Relaxed structures from a DFT study of an extra C atom in amorphous Ru70Ta30

They can include metastable forms, forms that only their symmetry keeps from distorting, and reference structures, such as a clean host or a free molecule. Many lattices were held, and may come from another functional. Learned potentials proposed many of the starting structures, and made any amorphous part.

A cell of the glass with one added C atom (1 C, 70 Ru and 30 Ta atoms), relaxed in r2SCAN:
101
Lattice="11.7576 -0.0769 0.1308 -0.0776 11.8191 0.1253 0.1297 0.1195 10.9667" pbc="T T T"
Ru 9.827 7.917 0.311
Ru 7.424 2.788 0.443
Ru 0.859 7.688 0.617
Ru 11.36 1.42 0.888
Ru 5.299 9.494 0.879
Ta 2.432 9.712 0.999
Ru 11.625 4.098 1.099
Ru 3.752 4.65 1.149
Ru 3.421 7.312 1.261
Ta 8.341 9.817 1.272
Ru 6.892 0.508 1.365
Ta 6.155 4.718 1.496
Ru 8.817 5.035 1.689
Ta 1.99 2.459 1.778
Ru 4.883 2.336 1.967
Ta 6.333 7.565 1.973
Ru 1.719 5.538 2.229
Ta 9.617 2.613 2.266
Ta 10.968 6.33 2.25
Ru 3.978 11.419 2.286
Ru 9.855 11.547 2.287
Ru 0.916 11.553 2.285
Ta 11.22 9.299 2.488
Ru 8.748 7.668 2.966
Ru 4.201 8.874 3.164
Ru 6.374 10.371 3.172
Ru 7.398 3.06 3.285
Ru 1.621 7.86 3.322
Ru 0.064 3.801 3.545
Ru 4.308 6.114 3.467
Ru 2.986 3.801 3.673
Ru 7.178 5.781 3.709
Ru 8.381 0.488 3.893
Ta 5.779 0.985 3.947
Ru 2.96 1.173 3.912
Ta 0.143 1.317 3.964
Ta 2.069 10.293 4.136
Ru 9.749 5.424 4.288
Ru 5.363 3.908 4.486
Ru 8.92 9.771 4.463
Ru 10.854 7.882 4.611
Ta 6.512 8.461 4.734
Ru 9.538 2.457 4.915
Ta 1.171 5.804 4.868
Ru 11.452 10.668 5.123
Ru 4.408 10.664 5.193
Ta 3.516 7.684 5.438
Ru 1.688 2.926 5.72
Ru 5.766 6.197 5.795
Ta 7.946 4.417 5.906
Ru 8.49 7.244 5.881
Ru 6.889 11.006 5.856
Ru 3.382 5.11 5.952
Ru 6.953 1.939 6.148
Ta 4.162 2.198 6.071
Ru 10.987 3.966 6.142
Ru 0.946 8.566 6.082
Ru 2.232 11.86 6.348
Ta 9.336 11.797 6.464
Ru 11.637 1.269 6.638
Ru 10.12 9.155 6.822
Ta 10.971 6.573 6.963
Ru 5.482 8.607 6.982
Ru 5.647 4.099 7.19
Ru 2.893 9.397 7.278
Ta 4.827 11.323 7.705
Ru 1.73 6.364 7.78
Ta 0.223 10.906 7.778
Ru 9.711 2.34 7.939
Ta 7.659 9.534 7.928
Ta 0.547 4.085 8.017
Ru 9.307 4.985 8.089
Ru 4.328 6.417 8.137
Ru 7.669 0.498 8.167
Ru 3.223 3.8 8.188
Ta 6.956 6.421 8.175
Ta 2.41 1.326 8.318
Ru 5.215 1.884 8.664
Ta 7.473 3.213 8.809
Ru 9.377 7.535 8.806
Ta 0.183 8.422 9.166
Ru 11.508 1.049 9.303
Ru 9.665 10.384 9.33
Ru 4.888 9.402 9.4
Ru 2.456 10.565 9.45
Ru 2.872 7.964 9.638
Ru 5.362 4.563 9.768
Ru 11.293 5.897 9.902
C 6.87 1.278 10.066
Ru 1.276 3.088 10.167
Ta 10.039 3.554 10.28
Ta 2.231 5.554 10.297
Ru 7.392 8.343 10.303
Ru 6.997 10.921 10.29
Ru 8.075 5.703 10.421
Ta 4.677 0.217 10.631
Ta 9.188 0.762 10.585
Ru 3.776 2.721 10.637
Ru 5.392 6.904 10.604
Ru 1.99 0.679 10.865
Ru 11.775 10.454 11.009

A cell of the glass after its guest was taken out (70 Ru and 30 Ta atoms), relaxed in r2SCAN:
100
Lattice="11.7576 -0.0769 0.1308 -0.0776 11.8191 0.1253 0.1297 0.1195 10.9667" pbc="T T T"
Ru 9.827 7.913 0.292
Ru 7.444 2.829 0.42
Ru 0.862 7.678 0.607
Ru 11.357 1.412 0.908
Ru 5.333 9.551 0.888
Ta 2.445 9.69 0.999
Ru 11.621 4.075 1.112
Ru 3.77 4.606 1.163
Ru 3.446 7.293 1.242
Ta 8.364 9.805 1.286
Ru 6.941 0.533 1.354
Ta 6.177 4.709 1.487
Ru 8.82 4.988 1.701
Ta 2.037 2.431 1.769
Ru 5.013 2.273 1.862
Ta 6.328 7.568 1.96
Ru 1.73 5.527 2.209
Ta 10.975 6.319 2.24
Ta 9.603 2.59 2.282
Ru 3.934 11.404 2.318
Ru 0.927 11.545 2.291
Ru 9.866 11.524 2.308
Ta 11.247 9.276 2.495
Ru 8.757 7.663 2.943
Ru 4.222 8.874 3.155
Ru 6.382 10.408 3.196
Ru 1.641 7.851 3.303
Ru 7.436 3.111 3.381
Ru 0.057 3.79 3.543
Ru 4.298 6.119 3.464
Ru 2.977 3.804 3.683
Ru 7.166 5.811 3.716
Ru 8.376 0.494 3.89
Ru 2.966 1.19 3.914
Ta 5.772 1.01 3.954
Ta 0.154 1.313 3.968
Ta 2.062 10.285 4.151
Ru 9.739 5.411 4.276
Ru 5.35 3.91 4.482
Ru 8.905 9.765 4.452
Ru 10.845 7.858 4.609
Ta 6.488 8.466 4.728
Ru 9.547 2.447 4.944
Ta 1.164 5.795 4.855
Ru 11.438 10.664 5.111
Ru 4.403 10.66 5.207
Ta 3.506 7.689 5.436
Ru 1.674 2.949 5.741
Ru 5.763 6.207 5.793
Ru 6.889 11.022 5.849
Ta 7.956 4.437 5.929
Ru 8.484 7.244 5.862
Ru 3.379 5.132 5.963
Ta 4.155 2.215 6.092
Ru 0.94 8.546 6.064
Ru 2.293 0.074 6.208
Ru 6.959 1.955 6.164
Ru 10.983 3.976 6.15
Ta 9.315 11.796 6.46
Ru 11.624 1.278 6.64
Ru 10.107 9.157 6.809
Ta 10.959 6.558 6.959
Ru 5.454 8.602 6.997
Ru 5.634 4.118 7.192
Ru 2.854 9.454 7.222
Ta 4.854 11.327 7.744
Ru 1.717 6.36 7.774
Ta 0.203 10.913 7.77
Ta 7.665 9.492 7.87
Ru 9.689 2.306 7.957
Ta 0.516 4.07 8.043
Ru 9.287 4.971 8.13
Ru 4.324 6.406 8.149
Ru 7.652 0.442 8.173
Ru 3.184 3.872 8.215
Ta 6.954 6.419 8.191
Ta 2.408 1.333 8.322
Ru 5.146 1.871 8.57
Ta 7.463 3.185 8.786
Ru 9.388 7.525 8.793
Ta 0.183 8.418 9.159
Ru 11.515 1.03 9.313
Ru 9.683 10.358 9.323
Ru 4.876 9.442 9.441
Ru 2.419 10.535 9.436
Ru 2.879 7.968 9.62
Ru 5.387 4.545 9.778
Ru 11.29 5.881 9.912
Ru 1.279 3.079 10.181
Ta 10.04 3.542 10.281
Ta 2.25 5.544 10.306
Ru 7.404 8.434 10.258
Ru 7.013 11.047 10.293
Ru 8.087 5.785 10.44
Ta 4.611 0.206 10.637
Ta 9.205 0.751 10.606
Ru 3.801 2.687 10.612
Ru 5.44 6.917 10.599
Ru 1.962 0.659 10.853
Ru 11.766 10.443 11.024

A cell of the glass after its guest was taken out (70 Ru and 30 Ta atoms), relaxed in r2SCAN:
100
Lattice="11.7576 -0.0769 0.1308 -0.0776 11.8191 0.1253 0.1297 0.1195 10.9667" pbc="T T T"
Ru 7.153 2.734 0.182
Ru 9.825 7.922 0.293
Ru 0.868 7.685 0.592
Ru 11.387 1.41 0.913
Ru 5.354 9.567 0.912
Ta 2.464 9.704 0.988
Ru 11.606 4.054 1.112
Ru 3.78 4.644 1.165
Ru 3.433 7.304 1.234
Ta 8.348 9.813 1.312
Ta 6.208 4.671 1.427
Ru 7.206 0.607 1.564
Ru 8.85 4.873 1.65
Ta 2.068 2.433 1.761
Ru 4.946 2.301 1.954
Ta 6.283 7.544 1.981
Ta 9.52 2.49 2.233
Ru 1.709 5.521 2.182
Ta 10.94 6.323 2.201
Ru 0.95 11.545 2.289
Ru 3.933 11.385 2.364
Ru 9.905 11.5 2.351
Ta 11.269 9.266 2.492
Ru 8.734 7.669 2.936
Ru 4.194 8.865 3.154
Ru 6.372 10.38 3.211
Ru 1.639 7.84 3.295
Ru 7.39 3.066 3.376
Ru 0.038 3.789 3.524
Ru 4.285 6.114 3.464
Ru 2.973 3.809 3.67
Ru 7.165 5.79 3.688
Ru 8.363 0.453 3.949
Ru 2.961 1.194 3.926
Ta 0.135 1.319 3.946
Ta 5.764 0.977 3.972
Ru 9.742 5.405 4.246
Ta 2.055 10.285 4.16
Ru 5.341 3.918 4.477
Ru 8.902 9.745 4.464
Ru 10.843 7.84 4.592
Ta 1.154 5.789 4.839
Ta 6.489 8.477 4.778
Ru 9.547 2.394 4.942
Ru 11.422 10.666 5.101
Ru 4.404 10.629 5.216
Ta 3.496 7.693 5.433
Ru 1.667 2.949 5.719
Ru 5.761 6.207 5.763
Ru 8.497 7.217 5.844
Ta 7.953 4.425 5.885
Ru 6.89 11.006 5.897
Ru 3.366 5.132 5.952
Ta 4.151 2.228 6.098
Ru 10.965 3.959 6.128
Ru 0.932 8.553 6.053
Ru 2.304 0.075 6.222
Ru 6.94 1.949 6.174
Ru 11.641 1.275 6.638
Ta 9.342 11.774 6.552
Ru 10.103 9.143 6.802
Ta 10.985 6.572 6.961
Ru 5.426 8.61 7.037
Ru 5.612 4.14 7.17
Ru 2.844 9.451 7.234
Ru 1.714 6.363 7.77
Ta 0.221 10.906 7.763
Ta 4.849 11.374 7.757
Ta 7.644 9.492 7.903
Ru 9.703 2.302 7.953
Ta 0.51 4.06 8.024
Ru 9.312 4.995 8.067
Ru 4.318 6.428 8.13
Ru 7.652 0.449 8.202
Ru 3.189 3.87 8.205
Ta 6.956 6.444 8.162
Ta 2.446 1.351 8.341
Ru 5.179 1.886 8.606
Ta 7.471 3.266 8.683
Ru 9.382 7.519 8.798
Ta 0.182 8.417 9.162
Ru 11.534 1.048 9.313
Ru 9.706 10.375 9.287
Ru 2.386 10.572 9.426
Ru 4.858 9.551 9.481
Ru 2.903 8 9.619
Ru 5.36 4.599 9.757
Ru 11.287 5.872 9.929
Ru 1.287 3.092 10.175
Ta 10.021 3.539 10.276
Ta 2.236 5.565 10.293
Ru 7.41 8.438 10.268
Ru 7.052 11.074 10.34
Ru 8.078 5.69 10.403
Ta 9.282 0.71 10.648
Ru 3.832 2.724 10.626
Ru 5.434 6.958 10.579
Ta 4.723 0.296 10.73
Ru 2.012 0.666 10.865
Ru 11.759 10.45 11.033

A cell of the glass after its guest was taken out (70 Ru and 30 Ta atoms), relaxed in r2SCAN:
100
Lattice="11.7576 -0.0769 0.1308 -0.0776 11.8191 0.1253 0.1297 0.1195 10.9667" pbc="T T T"
Ru 9.765 7.491 0.438
Ru 7.544 3.032 0.525
Ru 0.79 7.535 0.542
Ta 2.381 9.591 0.816
Ta 8.585 9.716 0.849
Ru 11.191 1.402 0.862
Ru 11.613 4.16 1.012
Ru 3.725 4.497 1.103
Ru 3.518 7.297 1.177
Ru 5.309 10.556 1.27
Ru 3.481 0.211 1.469
Ta 6.119 4.83 1.624
Ru 7.295 0.579 1.657
Ta 1.764 2.498 1.681
Ru 8.82 5.209 1.761
Ta 6.289 7.806 1.762
Ru 5.022 2.316 2.032
Ru 1.753 5.513 2.188
Ru 0.839 11.554 2.153
Ta 9.626 2.769 2.279
Ru 9.78 11.363 2.432
Ta 11.06 6.278 2.465
Ta 11.248 9.219 2.471
Ru 7.098 10.026 2.993
Ru 8.767 7.802 3.116
Ru 4.319 9.043 3.087
Ru 1.779 7.874 3.209
Ru 7.314 2.812 3.312
Ru 0.063 3.797 3.533
Ru 4.281 6.246 3.477
Ru 2.968 3.813 3.643
Ru 7.132 5.985 3.669
Ta 5.557 0.509 3.792
Ru 2.944 1.129 3.777
Ta 2.195 10.315 3.864
Ta 11.741 1.178 3.985
Ru 8.326 0.407 4.126
Ru 5.391 4.037 4.401
Ru 9.714 5.412 4.361
Ru 11.033 7.88 4.708
Ta 1.218 5.806 4.806
Ta 6.361 8.432 4.824
Ru 9.02 9.697 4.779
Ru 9.504 2.445 4.889
Ru 11.477 10.629 5.003
Ru 1.635 2.864 5.661
Ta 3.467 7.738 5.741
Ta 7.85 4.326 5.814
Ru 5.729 6.27 5.842
Ru 4.033 10.214 5.75
Ru 6.753 10.856 5.78
Ta 4.131 2.239 5.865
Ru 3.379 5.076 5.9
Ru 8.54 7.213 5.949
Ru 6.719 1.828 6.009
Ru 10.974 3.959 6.118
Ru 1.263 8.891 6.108
Ru 1.99 11.808 6.083
Ru 11.548 1.303 6.548
Ta 9.298 11.781 6.603
Ta 11.071 6.562 6.945
Ru 10.353 9.144 6.937
Ru 5.599 4.081 7.153
Ru 1.719 6.301 7.649
Ta 7.737 9.311 7.582
Ru 5.263 8.575 7.661
Ru 9.595 2.401 7.812
Ta 0.169 10.968 7.848
Ta 5.142 11.232 7.799
Ta 0.514 3.996 7.977
Ru 9.243 5.019 7.971
Ta 6.954 6.341 8.131
Ru 7.581 0.548 8.222
Ta 2.396 1.206 8.151
Ru 3.106 3.76 8.156
Ru 4.281 6.137 8.25
Ru 5.018 1.847 8.302
Ru 2.628 10.183 8.283
Ta 7.423 3.195 8.757
Ru 9.424 7.497 8.794
Ru 11.203 1.113 9.228
Ta 0.203 8.424 9.158
Ru 9.423 10.462 9.242
Ru 2.872 7.907 9.501
Ru 5.24 4.167 9.788
Ru 11.303 5.842 9.757
Ru 4.036 11.533 10.038
Ru 1.144 2.928 10.062
Ru 7.338 8.248 10.116
Ru 6.813 10.725 10.069
Ta 10.005 3.618 10.225
Ta 2.24 5.464 10.243
Ru 1.71 0.334 10.45
Ru 8.136 5.726 10.418
Ru 4.894 9.058 10.394
Ta 9.038 0.838 10.601
Ru 5.469 6.504 10.599
Ta 5.978 1.339 10.678
Ru 3.599 2.385 10.668
Ru 11.545 10.352 11.035
